revPBE+D3 predicts that Au<sub>3</sub>Hf [Pmmn, no. 59] has a formation enthalpy of -0.50 eV/atom.